DFT results

## Nb2FeC2 (#127)
DFT-PBE results
total magnetic moment per atom: 0.00 Bohr magnetons per atom